First-principles data

Task: estimate the r2SCAN result for Y₂GaAl (P2₁/m, monoclinic).
Answer: resistivity–mean free path product along the worst axis 32.3 ×10⁻¹⁶ Ω m² and spin polarization of the current 33 %

Task: estimate the r2SCAN result for Cu₅In (P6̄2m, hexagonal).
Answer: resistivity–mean free path product along the worst axis 9.25 ×10⁻¹⁶ Ω m²

Task: estimate the r2SCAN result for ThNi2Zn (R-3m).
Answer: resistivity–mean free path product along the worst axis 20.9 ×10⁻¹⁶ Ω m²

Task: estimate the r2SCAN result for Hf₃Ni₂Zn₃ (P6̄2m, hexagonal).
Answer: resistivity–mean free path product along the worst axis 16.8 ×10⁻¹⁶ Ω m²

Q: What does r2SCAN give for Cu3Se2 (R3m)?
A: The resistivity–mean free path product along the worst axis is 16.9 ×10⁻¹⁶ Ω m².

Q: What does r2SCAN give for CaMg3Ir (P21/m)?
A: The resistivity–mean free path product along the worst axis is 24.4 ×10⁻¹⁶ Ω m².

Task: estimate the r2SCAN result for FeIrZn (Cmcm, orthorhombic).
Answer: resistivity–mean free path product along the worst axis 28.8 ×10⁻¹⁶ Ω m²

Task: estimate the r2SCAN result for SrPtAs2 (Cmcm).
Answer: resistivity–mean free path product along the worst axis 45.3 ×10⁻¹⁶ Ω m²

Task: estimate the r2SCAN result for Zr₂Rh₃Cd (P3̄m1, trigonal).
Answer: resistivity–mean free path product along the worst axis 14.6 ×10⁻¹⁶ Ω m²

Q: What does r2SCAN give for Ag5ZnAl6 (C2/m)?
A: The resistivity–mean free path product along the worst axis is 14.7 ×10⁻¹⁶ Ω m².

Q: What does r2SCAN give for YCoZn4 (Pmma)?
A: The resistivity–mean free path product along the worst axis is 35.1 ×10⁻¹⁶ Ω m².

Task: estimate the r2SCAN result for PdPtAu₆ (P4/mmm, tetragonal).
Answer: resistivity–mean free path product along the worst axis 10.9 ×10⁻¹⁶ Ω m²